According to r2SCAN meta-GGA, Heusler Rh<sub>2</sub>MnGe (#225) has a density of 10.06 g/cm³, an energy above competing phases of -15 meV/atom, a cohesive energy of 5.07 eV/atom and a states at Fermi level of 0.27 per eV per atom.
At the r2SCAN meta-GGA level, Hg<sub>2</sub>CdZnS<sub>4</sub> (#121) shows a density of 6.11 g/cm³, an energy above competing phases of 25 meV/atom and a cohesive energy of 2.44 eV/atom.
At the r2SCAN meta-GGA level, Ta<sub>4</sub>NiAl (#124) shows a density of 13.70 g/cm³, an energy above competing phases of 46 meV/atom, a cohesive energy of 6.91 eV/atom and a states at Fermi level of 0.70 per eV per atom.
According to r2SCAN+rVV10, Hg7In32TcSe24 (P1) has a density of 6.60 g/cm³, an energy above competing phases of 114 meV/atom, a cohesive energy of 2.91 eV/atom and a states at Fermi level of 0.11 per eV per atom.